Computed values

According to r2SCAN+rVV10, H2 adsorption on the bare alpha-quartz SiO2(0001) slab capped by siloxane bridges (adsorbed as the whole molecule, 0.70 per square nanometre) has a net QTAIM charge of the adsorbate of 0.00 e and a change in vacuum level on adsorption of 0.01 eV.
According to rev-vdW-DF2, CH3CHCH adsorbed on θ-CuAl2(001) with Al termination has a net atoms-in-molecules (AIM) charge of the adsorbate of -2.00 e, a Δφ on adsorption at 1.46 nm² per adsorbate of 0.05 eV and a maximum harmonic vibrational wavenumber of the adsorbate of 2969 1/cm.
At the rev-vdW-DF2 level, CH3C(C)CH2* on Al-terminated RuAl(100) shows a net atoms-in-molecules (AIM) charge of the adsorbate of -2.05 e, a Δφ on adsorption at 1.07 nm² per adsorbate of 0.17 eV and a maximum harmonic vibrational wavenumber of the adsorbate of 3011 1/cm.
At the rev-vdW-DF2 level, Mo(CH3)F4 adsorbed on Mo(110) (remark: some starts fell apart, so it may be short-lived) shows a net atoms-in-molecules (AIM) charge of the adsorbate of -1.42 e, a Δφ on adsorption at 1.12 nm² per adsorbate of 0.78 eV and a maximum harmonic vibrational wavenumber of the adsorbate of 3006 1/cm.
At the r2SCAN+rVV10 level, Hf(NMe2)4 adsorbed on W(110), with half a layer of O in threefold hollows (2×1) (coverage 0.88 per nm², intact) (remark: partly dissociated, with a bond stretched by over 18%; at best metastable, as a reacted form is lower in r2SCAN+rVV10) shows a net QTAIM charge of the adsorbate of 0.28 e and a change in surface work function due to the adsorbate of -1.57 eV.
According to rev-vdW-DF2, CHC adsorbed on the Al/Rh-terminated RhAl(110) surface has a net atoms-in-molecules (AIM) charge of the adsorbate of -1.20 e, a Δφ on adsorption at 1.01 nm² per adsorbate of -0.17 eV and a maximum harmonic vibrational wavenumber of the adsorbate of 3074 1/cm.
At the rev-vdW-DF2 level, SiH2N(CH3)2* on Si-terminated NbSi2(10-12) shows a net atoms-in-molecules (AIM) charge of the adsorbate of -0.43 e, a Δφ on adsorption at 1.53 nm² per adsorbate of -0.59 eV and a maximum harmonic vibrational wavenumber of the adsorbate of 3036 1/cm.
At the r2SCAN+rVV10 level, acetone adsorbed on TiN(111), with a full layer of O in the places of the next N (coverage 1.08 per nm², intact) (remark: an idealized termination; a bond of the surface opens) shows a net QTAIM charge of the adsorbate of 0.00 e and a change in surface work function due to the adsorbate of -2.64 eV.
According to rev-vdW-DF2, surface-bound MoN(PF3)2 on (001)-oriented, Mo/N-terminated beta-phase Mo2N has a net atoms-in-molecules (AIM) charge of the adsorbate of -1.67 e, a Δφ on adsorption at 1.62 nm² per adsorbate of 0.63 eV and a maximum harmonic vibrational wavenumber of the adsorbate of 792 1/cm.
At the rev-vdW-DF2 level, Ni(acac) adsorbed on Ni/Si-terminated NiSi(111) (acac: acetylacetonate) shows a net atoms-in-molecules (AIM) charge of the adsorbate of -2.05 e, a Δφ on adsorption at 1.16 nm² per adsorbate of -0.48 eV and a maximum harmonic vibrational wavenumber of the adsorbate of 3063 1/cm.
At the r2SCAN+rVV10 level, CH4(ads) on bare monoclinic-phase HfO2(001) (adsorbed as the whole molecule, 0.95 per square nanometre) (remark: the surface is metastable, as it has a lower form) shows a net QTAIM charge of the adsorbate of 0.00 e and a change in vacuum level on adsorption of -0.30 eV.
At the rev-vdW-DF2 level, CH2OH on the (10-15) surface of ruthenium shows a net atoms-in-molecules (AIM) charge of the adsorbate of -0.20 e, a Δφ on adsorption at 1.35 nm² per adsorbate of -0.16 eV and a maximum harmonic vibrational wavenumber of the adsorbate of 3362 1/cm.
According to r2SCAN+rVV10, atomic Cl adsorbed on bare diamond(100), with symmetric dimers (2×1) (at an adsorbate coverage of 0.99 per square nanometre) has a net QTAIM charge of the adsorbate of -0.24 e, a change in vacuum level on adsorption of 0.01 eV and a modulus of the adsorbate's Hirshfeld-projected spin magnetic moment of 0.04 Bohr magnetons.
According to r2SCAN+rVV10, HfBr4(ads) on Si0.5Ge0.5(100)-(2×1)-H, with two H per dimer, one on each atom (adsorbed as the whole molecule, 0.82 per square nanometre) (remark: one random arrangement of the alloy) has a net QTAIM charge of the adsorbate of -0.04 e and a change in vacuum level on adsorption of 0.45 eV.
According to r2SCAN+rVV10, HF on Si(111) terminated by one H atom per surface Si atom (adsorbed as the whole molecule, 0.87 per square nanometre) has a net QTAIM charge of the adsorbate of -0.04 e and a change in vacuum level on adsorption of 0.32 eV.
At the r2SCAN+rVV10 level, Sn(NEtMe)4 adsorbed on bare Cu(111) (adsorbed as the whole molecule, 0.67 per square nanometre) (remark: partly dissociated, with a bond stretched by over 18%; at best metastable, as a reacted form is lower in r2SCAN+rVV10) shows a net QTAIM charge of the adsorbate of -0.47 e and a change in surface work function due to the adsorbate of -0.82 eV.
According to rev-vdW-DF2, CHCC(O)CHCCC adsorbed on Ir(211) has a net atoms-in-molecules (AIM) charge of the adsorbate of -0.95 e, a Δφ on adsorption at 1.09 nm² per adsorbate of 0.20 eV and a maximum harmonic vibrational wavenumber of the adsorbate of 3109 1/cm.
According to r2SCAN+rVV10, NH adsorbed on amorphous Al2O3 with 7.2 OH per nm² (coverage 0.90 per nm², intact) (remark: one small patch, and a learned potential made the glass; the surface is metastable, as it has a lower form; at best metastable, as a reacted form is lower in r2SCAN+rVV10; a bond of the surface opens) has a net QTAIM charge of the adsorbate of -0.63 e, a change in vacuum level on adsorption of 0.17 eV and a modulus of the adsorbate's Hirshfeld-projected spin magnetic moment of 0.00 Bohr magnetons.
At the r2SCAN+rVV10 level, dicobalt hexacarbonyl tert-butylacetylene adsorbed on 4H-SiC(0001), with one H on each top Si atom (adsorbed as the whole molecule, 0.64 per square nanometre) shows a net QTAIM charge of the adsorbate of -0.04 e and a change in vacuum level on adsorption of 0.19 eV.
At the rev-vdW-DF2 level, Hf(MeCp)(NH2) adsorbed on Hf/N-terminated HfN(100) (remark: the program warned about an electronic state) shows a net atoms-in-molecules (AIM) charge of the adsorbate of -0.13 e, a Δφ on adsorption at 1.03 nm² per adsorbate of -0.08 eV and a maximum harmonic vibrational wavenumber of the adsorbate of 3401 1/cm.
At the rev-vdW-DF2 level, HCO on the (0001) surface of cobalt shows a net atoms-in-molecules (AIM) charge of the adsorbate of -0.64 e, a Δφ on adsorption at 0.85 nm² per adsorbate of -0.20 eV and a maximum harmonic vibrational wavenumber of the adsorbate of 2916 1/cm.
According to rev-vdW-DF2, Cp adsorbed on Al/Ni-terminated NiAl(110) precovered with 12.8 Al per nm² (0.94 nm² of surface per periodic cell) has a net atoms-in-molecules (AIM) charge of the adsorbate of -0.76 e, a ΔΦ (after minus before adsorption) of -0.25 eV and a maximum harmonic vibrational wavenumber of the adsorbate of 3153 1/cm.
At the r2SCAN+rVV10 level, AlMe2(OiPr) adsorbed on bare bixbyite Y2O3(111) (adsorbed as the whole molecule, 0.52 per square nanometre) shows a net QTAIM charge of the adsorbate of -0.01 e and a change in vacuum level on adsorption of 0.03 eV.
At the rev-vdW-DF2 level, SiH2Cl on the Co-precovered (20.5 atoms nm⁻²), Co/Si-terminated CoSi(100) surface (1.17 nm² of surface per periodic cell) (remark: an adsorbed state may be short-lived) shows a net atoms-in-molecules (AIM) charge of the adsorbate of -0.12 e, a ΔΦ (after minus before adsorption) of 0.12 eV and a maximum harmonic vibrational wavenumber of the adsorbate of 1649 1/cm.
According to rev-vdW-DF2, SiIN(C(CH3)(NCH3))(CH3) on Si-terminated NiSi2(111) has a net atoms-in-molecules (AIM) charge of the adsorbate of -0.24 e, a Δφ on adsorption at 1.15 nm² per adsorbate of -1.20 eV and a maximum harmonic vibrational wavenumber of the adsorbate of 3073 1/cm.
According to r2SCAN+rVV10, SiMe3(NHSiMe3) adsorbed on bare monoclinic ZrO2(-111) (adsorbed as the whole molecule, 0.75 per square nanometre) (remark: at best metastable, as a reacted form is lower in r2SCAN+rVV10) has a net QTAIM charge of the adsorbate of 0.05 e and a change in vacuum level on adsorption of -0.76 eV.
At the rev-vdW-DF2 level, the cyclo[CCCH2CH2CCCH2CH] surface species on rhodium (211) shows a net atoms-in-molecules (AIM) charge of the adsorbate of -0.64 e, a Δφ on adsorption at 1.07 nm² per adsorbate of -0.66 eV and a maximum harmonic vibrational wavenumber of the adsorbate of 2984 1/cm.
According to rev-vdW-DF2, CH3CHCHC adsorbed on Si-terminated ZrSi2(021) (axes c < a < b) has a net atoms-in-molecules (AIM) charge of the adsorbate of -1.80 e, a Δφ on adsorption at 0.92 nm² per adsorbate of -0.43 eV and a maximum harmonic vibrational wavenumber of the adsorbate of 3005 1/cm.
According to r2SCAN+rVV10, EtSH adsorbed on bare θ-TaN(0001), ending in Ta (coverage 1.12 per nm², intact) (remark: the surface is metastable, as it has a lower form; at best metastable, as a reacted form is lower in r2SCAN+rVV10) has a net QTAIM charge of the adsorbate of -0.41 e and a change in surface work function due to the adsorbate of -1.16 eV.
At the rev-vdW-DF2 level, SiFI2* on Si-terminated CoSi2(111) shows a net atoms-in-molecules (AIM) charge of the adsorbate of -0.10 e, a Δφ on adsorption at 1.12 nm² per adsorbate of 0.10 eV and a maximum harmonic vibrational wavenumber of the adsorbate of 784 1/cm.
At the rev-vdW-DF2 level, Ru(CH3C(CH)C(CH2)CH3) adsorbed on Ru/Si-terminated CsCl-type RuSi(110) shows a net atoms-in-molecules (AIM) charge of the adsorbate of -0.33 e, a Δφ on adsorption at 0.97 nm² per adsorbate of -1.04 eV and a maximum harmonic vibrational wavenumber of the adsorbate of 3112 1/cm.
At the rev-vdW-DF2 level, Hf(cyclo[CCHCHCHCH])Cl3 adsorbed on Si-terminated HfSi(210) (axes b < c < a) shows a net atoms-in-molecules (AIM) charge of the adsorbate of -1.61 e, a Δφ on adsorption at 1.07 nm² per adsorbate of -0.18 eV and a maximum harmonic vibrational wavenumber of the adsorbate of 3143 1/cm.